DFT results

With r²SCAN+rVV10, we obtain for orthorhombic Nb3B4(001) on a hexagonal Mg(0001) substrate an ideal work of separation of 2.71 J m-2, a minimum interfacial distance of 2.77 Å and a Φ(film) − Φ(substrate) of 0.199 eV.

Calculations on face-centered cubic Al(100) on an antifluorite Ir2P(100) substrate with r²SCAN+rVV10 yield an ideal work of separation of 6.41 J m-2, a minimum interfacial distance of 2.50 Å and a Φ(film) − Φ(substrate) of -0.893 eV.

With r²SCAN+rVV10, we obtain for rhombohedral BaTiF6(11-20) on a hexagonal BeO(11-20) substrate an ideal work of separation of 0.363 J m-2, a minimum interfacial distance of 1.73 Å and an interface dipole (ID) of -0.702 eV.

Calculations on cubic YMg(110) on an orthorhombic AlInN2(100) [wurtzite (11-20)] substrate with r²SCAN+rVV10 (remark: this method failed a lab check: work of separation) yield an ideal work of separation of 2.64 J m-2.

With r²SCAN+rVV10, we obtain for cubic PbS(100) on a cubic AlAs(110) substrate an ideal work of separation of 0.623 J m-2, a minimum interfacial distance of 2.29 Å and an interface dipole (ID) of -1.52 eV.

With r²SCAN+rVV10, we obtain for Fm-3m Ag(110) on Im-3m Nb(110) an ideal work of separation of 2.87 J m-2, a minimum interfacial distance of 2.73 Å and a Φ(film) − Φ(substrate) of -0.494 eV.

With r²SCAN+rVV10, we obtain for t-ZrO2(001) on an orthorhombic Sn2S3(001) substrate an ideal work of separation of 0.546 J m-2, a minimum interfacial distance of 2.32 Å and an interface dipole (ID) of -0.0376 eV.

Calculations on P-3m1 HfSe2(0001) on P213 FeSi(100) with r²SCAN+rVV10 yield an ideal work of separation of 0.916 J m-2, a minimum interfacial distance of 2.35 Å and an interface dipole (ID) of 0.516 eV.

With r²SCAN+rVV10, we obtain for cubic LaAlO3(110) on a cubic GaSb(110) substrate an ideal work of separation of 0.565 J m-2, a minimum interfacial distance of 1.93 Å and an interface dipole (ID) of -0.822 eV.

Calculations on Pa-3 PdSb2(100) on R-3m AgInO2(01-12) with r²SCAN+rVV10 (remark: this method failed a lab check: work of separation) yield an ideal work of separation of 0.792 J m-2.

With r²SCAN+rVV10, we obtain for Cm ScAl3N4(010) [wurtzite (11-20)] on Pnnm FeSe2(001) an ideal work of separation of 0.901 J m-2, a minimum interfacial distance of 1.87 Å and an interface dipole (ID) of -0.857 eV.

Calculations on the RuAl(110)–W-terminated WC(0001) interface with r²SCAN+rVV10 yield an ideal work of separation of 5.07 J m-2, a work of adhesion (limited to the metal's work of cohesion) of 5.07 J m-2, a Young contact angle θY of 28.5 deg and a separation between the metal and substrate slabs of 2.31 Å.

Calculations on the Sn(100)–Mo2N(001) interface with r²SCAN+rVV10 yield an ideal work of separation of 2.04 J m-2, a work of adhesion (limited to the metal's work of cohesion) of 1.19 J m-2, a Young contact angle θY of 0 deg and a separation between the metal and substrate slabs of 2.46 Å.

Calculations on Fm-3m Al(110) on Cmcm ScSi(010), fit 2 with r²SCAN+rVV10 yield an ideal work of separation of 2.18 J m-2, a minimum interfacial distance of 2.52 Å and a Φ(film) − Φ(substrate) of 1.47 eV.

With r²SCAN+rVV10, we obtain for hexagonal Zr(10-11) on a TaN(10-10) [P-6m2] substrate an ideal work of separation of 3.88 J m-2, a minimum interfacial distance of 2.05 Å and a Φ(film) − Φ(substrate) of -1.57 eV.

Calculations on tetragonal Mo3B2(100) on an orthorhombic perovskite YScO3(001) substrate with r²SCAN+rVV10 (remark: this method failed a lab check: work of separation) yield an ideal work of separation of 2.38 J m-2.

With r²SCAN+rVV10, we obtain for Fm-3m Mg2Si(111) on C2/c ZrMo2O8(20-1) an ideal work of separation of 1.11 J m-2, a minimum interfacial distance of 1.92 Å and an interface dipole (ID) of -2.27 eV.

Calculations on I4/mcm Ni2B(211) on C2/c Cu6Sn5(001) with r²SCAN+rVV10 yield an ideal work of separation of 2.87 J m-2, a minimum interfacial distance of 2.14 Å and a Φ(film) − Φ(substrate) of 0.848 eV.

With r²SCAN+rVV10, we obtain for 4H SiC(10-10) on a tetragonal ZnF2(110) substrate an ideal work of separation of 2.57 J m-2, a minimum interfacial distance of 1.62 Å and an interface dipole (ID) of -0.738 eV.

With r²SCAN+rVV10, we obtain for cubic Pd3Sn(111) on a hexagonal La(0001) substrate an ideal work of separation of 2.96 J m-2, a minimum interfacial distance of 2.69 Å and a Φ(film) − Φ(substrate) of 1.35 eV.

With r²SCAN+rVV10, we obtain for Pnma Sr2Ge(001) on Pnna SnWO4(010) an ideal work of separation of 1.35 J m-2, a minimum interfacial distance of 2.41 Å and an interface dipole (ID) of -1.27 eV.

Calculations on triclinic Te3SeO8(001) on a tetragonal CuInSe2(110) substrate with r²SCAN+rVV10 yield an ideal work of separation of 0.266 J m-2, a minimum interfacial distance of 2.20 Å and an interface dipole (ID) of -1.18 eV.

Calculations on trigonal HfSe2(0001) on a tetragonal SnO2(100) substrate with r²SCAN+rVV10 yield an ideal work of separation of 0.305 J m-2, a minimum interfacial distance of 3.12 Å and an interface dipole (ID) of -0.550 eV.

With r²SCAN+rVV10, we obtain for the In(101)–Nb2O5(111) interface (remark: this method failed a lab check: a work of adhesion's change between two substrates) an ideal work of separation of 0.490 J m-2, a work of adhesion (limited to the metal's work of cohesion) of 0.489 J m-2 and a Young contact angle θY of 93.1 deg.

With r²SCAN+rVV10, we obtain for cubic Mg2Si(111) on a cubic Si(110) substrate, fit 2 an ideal work of separation of 1.08 J m-2, a minimum interfacial distance of 2.55 Å and an interface dipole (ID) of -2.09 eV.

With r²SCAN+rVV10, we obtain for the Ta(110)–C-terminated Ti3AlC(111) interface an ideal work of separation of 5.41 J m-2, a work of adhesion (limited to the metal's work of cohesion) of 5.41 J m-2, a Young contact angle θY of 26.9 deg and a separation between the metal and substrate slabs of 1.23 Å.

With r²SCAN+rVV10, we obtain for body-centered cubic Mo(100) on a cubic NbC(100) substrate, fit 2 an ideal work of separation of 3.82 J m-2, a minimum interfacial distance of 2.21 Å and a Φ(film) − Φ(substrate) of 0.242 eV.

Calculations on P63/mmc Mg(0001) on Fm-3m CoSi2(111) with r²SCAN+rVV10 yield an ideal work of separation of 2.00 J m-2, a minimum interfacial distance of 2.59 Å and a Φ(film) − Φ(substrate) of -1.37 eV.

With r²SCAN+rVV10, we obtain for tetragonal CdZnTe2(100) [zincblende (110)] on a rutile-type CoF2(100) substrate an ideal work of separation of 0.625 J m-2, a minimum interfacial distance of 2.07 Å and an interface dipole (ID) of -0.631 eV.

With r²SCAN+rVV10, we obtain for the Bi(0001)–SrO-terminated SrTiO3(001) interface (remark: this method failed a lab check: a work of adhesion's change between two substrates) an ideal work of separation of 0.330 J m-2, a work of adhesion (limited to the metal's work of cohesion) of 0.331 J m-2 and a Young contact angle θY of 86.3 deg.

Calculations on cubic CoSi2(111) on a cubic BAs(110) substrate with r²SCAN+rVV10 (remark: this method failed a lab check: work of separation) yield an ideal work of separation of 1.78 J m-2.

Calculations on tetragonal PbTiO3(210) on a cubic Mg3NF3(100) substrate with r²SCAN+rVV10 yield an ideal work of separation of 1.54 J m-2, a minimum interfacial distance of 1.98 Å and an interface dipole (ID) of 0.240 eV.